{"formula": "W", "sg": "No. 229", "case": "H trapped at a vacancy, H at a site neighboring 5 W", "xc": "r²SCAN", "binding energy of interstitial hydrogen to the vacancy excluding ZPE (positive for attraction) [eV]": 1.28}
{"formula": "one F atom replacing one O atom in amorphous Ga-Zn oxide (Ga:Zn atomic ratio 1:2)", "case": "O site whose first shell was Zn at 1.95, 1.97, 2.00 and 2.02 Å, electron chemical potential at the CBM, atomic chemical potentials set by ½F2 and ½O2", "xc": "DD-PBE0", "remark": "a learned potential made the glass; not checked against measurements; one site in one model", "energy required to form the defect in charge state +1 [eV]": -0.19}
{"formula": "freestanding HfO2 membrane with (112) faces and 8 cation layers, derived from the tetragonal P42/nmc polymorph", "case": "Miller indices referred to a 3.6 × 3.6 × 5.2 Å cell, 1 HF adsorbed per 36 Å² surface cell on each side", "xc": "one-shot HSE06 on r2SCAN+rVV10 orbitals and geometries", "remark": "not checked against measurements", "parent-crystal ΔE vs. bulk monoclinic (P21/c) [meV per cation]": 155.5}
{"formula": "B at the Σ9 (221)[1-10] symmetric tilt grain boundary in fcc Ir", "case": "interstitial solute, N/A = 1.13 nm⁻²", "xc": "PBEsol + Landauer transport", "remark": "the same calculation in r2SCAN missed its lab check on pure metals' clean boundaries; may not be converged", "excess specific resistance relative to the clean boundary [fΩ m²]": 0.020, "AR [fΩ m²]": 0.630, "R̄ [%]": 55.5, "Landauer conductance per unit area [×10¹⁵ S/m²]": 0.8799}
{"formula": "InGaZnO4 in the amorphous state", "case": "Ga atom (bonded to 4 O; 2.24 Å from the defect) at interstitial H (charge -1; as a hydroxyl; nearest metals Zn at 2.2 Å, Ga at 2.2 Å, Ga at 2.6 Å, Zn at 2.8 Å and In at 3.1 Å)", "xc": "r²SCAN", "remark": "such values missed their lab check; a learned potential made the glass; metals trap two of the electrons, and in HSE06 such forms are almost never as stable as charge +1; includes a lasting rearrangement of the glass", "C_Q(⁷¹Ga) [MHz]": 6.7, "EFG asymmetry parameter η": 0.18}
{"formula": "non-crystalline In–Ga–Zn oxide with [In]:[Ga]:[Zn] = 1:3:6", "case": "O atom (neighbours Ga at 1.85 Å (which has 4 O), Zn at 2.02 Å (4 O), In at 2.23 Å (5 O); 2.41 Å from the defect) at an O vacancy (charge +1; the missing O was bonded to 1 In, 2 Ga and 1 Zn; nearest metals Ga at 1.7 Å, Zn at 1.9 Å, In at 2.5 Å, Ga at 2.7 Å and Ga at 3.0 Å)", "xc": "r²SCAN", "remark": "not checked against measurements; a learned potential made the glass; it may ionize in a larger cell; this form is never the stable one in HSE06", "Fermi contact coupling A_iso of ¹⁷O [MHz]": -54.3, "principal value of A(¹⁷O) with the smallest magnitude [MHz]": -50.2, "¹⁷O hyperfine tensor eigenvalue of second-largest magnitude [MHz]": -50.7, "¹⁷O hyperfine tensor eigenvalue of greatest magnitude [MHz]": -62.0}
{"formula": "PH3 on clean Ni(111)", "case": "undissociated, 1.20 molecules/nm²", "xc": "r2SCAN+rVV10", "remark": "this method missed its lab check; at best metastable, as a reacted form is lower in r2SCAN+rVV10", "E_slab+ads − E_slab − E_ads,free [eV]": -1.64}
{"formula": "Ta(110) at a terrace loading of 3.3 Cl/nm²", "case": "etch step *TaCl3 + *Cl → TaCl4(g) (the Ta is an adatom, and takes Cl from the terrace), surface area of 1.23 nm² per cell", "xc": "r2SCAN+rVV10", "remark": "not checked against measurements", "ΔE_rxn with the product adsorbed in its lowest-energy form found [eV]": 0.45}
{"formula": "Al-terminated θ-CuAl2(001) with a flat, clean surface", "case": "primitive surface cell", "xc": "LAK + Boltzmann transport", "remark": "the same calculation in r2SCAN missed its lab check on pure metals", "diffuse scattering fraction 1 - p (0 for specular scattering)": 0.179, "slope of film resistivity versus inverse thickness per surface, thick-film limit [μΩ cm nm]": 3.63, "fraction of drift momentum lost in electron scattering, 1 - p, before relaxation (0 if specular)": 0.180, "resistivity increase due to surface scattering times film thickness, per surface, for thick films with specularity set to zero [μΩ cm nm]": 20.23}
{"formula": "silicon nitride wet-etch step in which water, aided by H2SO4, cleaves the Si-N bond of the model cluster SiF3-N(SiH3)2 in aqueous solution", "case": "3 more waters included explicitly, 1 mol dm⁻³ etchant with its components already associated, proceeds associatively", "xc": "ωB97M-V/SMD//B3LYP-D4", "remark": "this method missed its lab check; ωB97M-V's Si-N barriers are far below those from measured etch rates", "gas-phase electronic contribution to the activation free energy at 25 °C [kJ mol⁻¹]": 12.7, "continuum solvation contribution to ΔG‡ at 25 °C [kJ mol⁻¹]": -26.6, "zero-point energy contribution to the Gibbs free energy of activation at 25 °C [kJ mol⁻¹]": 0.3, "thermal enthalpy term in the activation free energy at 25 °C [kJ mol⁻¹]": -2.3, "−TΔS‡ at 25 °C [kJ mol⁻¹]": 63.4}
{"formula": "hexagonal BN", "case": "nitrogen–boron divacancy, at the measured lattice, charge -1, spin 1/2, about C2v symmetry, nucleus: B with 3 N at 1.44 to 1.47 Å, 2.87 Å from the atom with the most spin, mean of 2 alike", "xc": "HSE06", "remark": "in a test radical the isotropic part was over 25% off the all-electron value", "¹¹B Fermi contact term A_iso [MHz]": -1.41, "b(¹¹B) (A∥ = a + 2b) [MHz]": 0.71}
{"formula": "single Pt atom on freestanding pristine monolayer HfSe2 in the 1T phase", "case": "at the saddle point for penetration through the sheet", "xc": "r2SCAN+rVV10", "normal distance to the central plane of the 2D layer [angstrom]": 0.17, "electrons lost by Pt according to Bader charge analysis [e]": -0.69, "μ_Pt (Hirshfeld) [Bohr magnetons]": 0.00, "M_tot [Bohr magnetons]": 0, "r_min(Pt–Se) [angstrom]": 2.41, "r_min(Pt–Hf) [angstrom]": 2.52}
{"formula": "slab model of the orthorhombic Pca21 ZrO2 (001) surface (free-standing, 6 cation layers)", "case": "polar axis: c, cell area: 27 Å², positive face: N replaces O, negative face: H⁺ added, 1 of each per cell", "xc": "one-shot HSE06 on r2SCAN+rVV10 orbitals and geometries", "remark": "not checked against measurements", "surface energy per unit area (mean of both faces, relative to the crystal and free NH3 and H2O at 0 K) [J m⁻²]": 2.15, "excess energy over the bulk monoclinic (P21/c) polymorph and free NH3 and H2O molecules at 0 K [meV per cation]": 660.3, "parent-crystal ΔE vs. bulk monoclinic (P21/c) [meV per cation]": 62.4}
{"formula": "H/Ge(100)-(2×1) at 1 ML coverage (one H on each dimerized Ge)", "case": "band of the symmetric Hf-N stretch of N bonded to two C and Hf (mixed with the rock of CH3 bonded to N; one mode per cell) at the reacting site after the step Ge-H* + Hf(NMe2)4 → Ge-Hf(NMe2)3* + HNMe2, in-plane cell area of 1.3 nm²", "xc": "PBEsol", "remark": "the product may have lower forms", "ν̃_harm [1/cm]": 524}
{"formula": "fcc Al", "case": "diffusion of interstitial boron, path: the lowest for long-range travel", "xc": "r²SCAN", "remark": "the same calculation in PBEsol missed its lab check", "activation volume for migration (positive when the barrier increases with pressure) [Å^3]": 4.4, "rate of change of the diffusion barrier with equibiaxial tensile strain in the (111) plane, lowest value over orientations [meV/%]": -105, "strain derivative of the migration barrier for biaxial strain in the (111) plane (tensile positive), maximum over orientations [meV/%]": 45, "minimum strain derivative of the migration barrier over orientations, uniaxial stress along [100] (tensile strain positive) [meV/%]": -47, "maximum strain derivative of the migration barrier over orientations, uniaxial stress along [100] (tensile strain positive) [meV/%]": 68}
{"formula": "CrO2Cl2 adsorbate on a hydroxylated α-Al2O3(0001) surface with a bridging OH coverage of 15.3 per nm²", "case": "undissociated, 0.73 molecules/nm²", "xc": "RPBE-D3//r2SCAN+rVV10", "remark": "not checked against measurements; the gap nearly closes, so it's sensitive to the cell and method", "E_slab+ads − E_slab − E_ads,free [eV]": -0.62}
{"formula": "H-covered Si(001)-2×1, with one C atom in the nearest like top site that isn't bonded to the site", "case": "reaction H* + H* → H2(g) (recombinative desorption) at the two atoms of one dimer (Si-H and Si-H), A = 2.36 nm² per surface cell", "xc": "HSE06-D3(BJ)//r2SCAN+rVV10", "remark": "r2SCAN+rVV10 missed its lab check on barriers", "activation energy [eV]": 2.62, "E_a,rev (from adsorbed products) [eV]": 0.52}
{"formula": "Ni-Al compound Ni5Al3", "sg": "No. 65", "case": "crystal structure from r2SCAN, cell edges c, a, b in order of increasing length", "xc": "LAK", "areal ballistic conductance for transport normal to the (001) plane [×10¹⁵ S/m²]": 0.631, "areal ballistic conductance for transport normal to the (100) plane [×10¹⁵ S/m²]": 0.677, "areal ballistic conductance for transport normal to the (010) plane [×10¹⁵ S/m²]": 0.423, "areal ballistic conductance for transport normal to the (110) plane [×10¹⁵ S/m²]": 0.578, "areal ballistic conductance for transport normal to the (101) plane [×10¹⁵ S/m²]": 0.632, "areal ballistic conductance for transport normal to the (011) plane [×10¹⁵ S/m²]": 0.603}
{"formula": "interstitial H2 in amorphous Ga-Zn-O (Ga:Zn = 1:1)", "xc": "r²SCAN", "remark": "a learned potential made the glass; not checked against measurements", "spread (1σ) over sites adjacent to voids in the lowest elementary-step barrier for H2 cleavage into one cation-bound H and a hydroxyl at charge 0 [eV]": 0.35, "σ(min. single-hop E_a) over void-adjacent sites (H2 migration, q = 0) [eV]": 0.42}
{"formula": "aluminum antimonide AlSb", "sg": "No. 216", "case": "slip by 1/2[1-10] on (111), shuffle-set slip, 2×10²⁰ conduction electrons per cubic centimeter", "xc": "LDA on r2SCAN geometries", "remark": "not checked against measurements", "unstable stacking fault energy γ_usf with in-plane relaxation also allowed [mJ/m²]": 703}
{"formula": "C2(ads) → 2 C(ads) on Mo3Si(110) (Si termination)", "xc": "RPBE//rev-vdW-DF2", "remark": "not checked against measurements", "ΔE_rxn (species adsorbed separately) [eV]": 1.37}
{"formula": "isolated neutral Ge–Br atom pair", "case": "lowest-energy state found, ratio of the interatomic potential to the unscreened nuclear repulsion", "xc": "scalar-relativistic r2SCAN", "remark": "not checked against measurements", "screening function at an interatomic distance of 2 Å": -0.000345}
{"formula": "isolated neutral V–Os atom pair", "case": "b = 0 trajectory on the lowest electronic state found, as a function of relative translational energy", "xc": "scalar-relativistic CCSD(T)", "remark": "not checked against measurements; lacks spin-orbit coupling, which matters here", "r_min at 1 eV [angstrom]": 1.538, "r_min at 3 eV [angstrom]": 1.492, "r_min at 10 eV [angstrom]": 1.390, "r_min at 30 eV [angstrom]": 1.246, "r_min at 100 eV [angstrom]": 1.042}
{"formula": "cod adsorbed on Si-terminated IrSi(011) (axes b < a < c)", "case": "cod: 1,5-cyclooctadiene", "xc": "rev-vdW-DF2", "shortest C-Ir distance (adsorbate C, surface Ir) [angstrom]": 2.25, "shortest C-Si distance (adsorbate C, surface Si) [angstrom]": 1.88, "maximum C–C bond distance in the adsorbate [angstrom]": 1.55}
{"formula": "amorphous Ta2O5 with 4.7 OH per nm²", "case": "reaction O-H* + Mo(C6H6)2 → O-Mo(C6H6)(C6H6·H)*, 1.27 nm² cell, gas at 10 Pa", "xc": "transition-state theory on HSE06-D3(BJ)//r2SCAN+rVV10", "remark": "r2SCAN+rVV10 missed its lab check on sticking probabilities; a lower path may exist; a structure isn't fully relaxed; one patch of a glass that a learned potential made; the product can fall back, so it assumes a further step that takes 1 s; the slab has a lower form", "log10 of the net turnover frequency in s⁻¹ at 150 °C, neglecting competing reactions": -3.4, "log10 of the net turnover frequency in s⁻¹ at 250 °C, neglecting competing reactions": -3.6, "log10 of the net turnover frequency in s⁻¹ at 350 °C, neglecting competing reactions": -5.2, "log10 of the net turnover frequency in s⁻¹ at 450 °C, neglecting competing reactions": -6.4}
{"formula": "gas-phase reaction Y(NEtMe)3 → YH(NEtMe)2 + MeN=CHMe", "xc": "transition-state theory on CCSD(T)//PBE0-D3(BJ)", "remark": "not checked against measurements; the saddle lies below the separated products", "log10 k_uni (s⁻¹) in the high-pressure limit at 200 °C": 0.9, "log10 k_uni (s⁻¹) in the high-pressure limit at 300 °C": 4.3, "log10 k_uni (s⁻¹) in the high-pressure limit at 400 °C": 6.8}
{"formula": "gaseous CH2NH2", "case": "name: aminomethyl radical", "xc": "ωB97M-V//ωB97X-D3(BJ)", "remark": "the ion is at best metastable", "adiabatic electron affinity (EA_a) [eV]": -0.55}
{"formula": "non-crystalline In–Ga–Zn oxide with [In]:[Ga]:[Zn] = 2:1:1", "case": "Ga atom (bonded to 4 O; 2.80 Å from the defect) at interstitial H (charge -1; as H on metal; nearest metals In at 1.8 Å, In at 1.9 Å, Ga at 2.8 Å, In at 3.4 Å and Ga at 3.5 Å)", "xc": "r²SCAN", "remark": "not checked against measurements; a learned potential made the glass; usually not the lowest form at this charge; without the cell's charged background, about 0.2 eV higher per unit of positive charge; with the core hole its sign may differ", "initial-state Ga 1s binding energy relative to the average for gallium in the defect-free film [eV]": -0.19, "Ga 1s BE shift (initial state only, same atom, defective minus pristine) [eV]": 0.03}
{"formula": "the gas-phase reaction AlHF2 → AlF2 + H", "xc": "optB88-vdW//PBE0-D3(BJ)", "remark": "not checked against measurements", "ΔH_rxn at 298 K [kJ mol⁻¹]": 346.8}
{"formula": "Si3Ge (P-4m2) doped with 7.5×10²⁰ cm⁻³ phosphorus (6.25% of the Ge sites)", "case": "ordered alloy supercell, periodic charge-neutral doping, pristine r2SCAN lattice constants, SOC not included", "xc": "r²SCAN", "remark": "the same calculation in HSE06 missed its lab check", "calculated electron-induced band gap change in the pristine host (jellium model, equal carrier density) [eV]": -0.001}
{"formula": "GaN (wurtzite), Zn content 16.7% and Zr content 16.7% of cation sites", "case": "zero external stress, single Ga32Zn8Zr8N48 SQS cell, lowest-lying free (unconstrained) switching path found, 48-f.u. cell", "xc": "r²SCAN", "remark": "not checked against measurements", "ferroelectric switching barrier [meV per formula unit]": 81.3}
{"formula": "C dangling bond (backed by three Si, a C adatom over a second-layer C) near the interface of SiO2 on the polar faces of 4H-SiC (model 2)", "case": "depth 0.4 Å in a-SiO2 from interface 1, on Si-face 4H-SiC (0001)", "xc": "r²SCAN", "remark": "one site in one model; the same calculation in HSE06 missed its lab check", "E_t − E_v (+1/0), 4H-SiC [eV]": 2.05}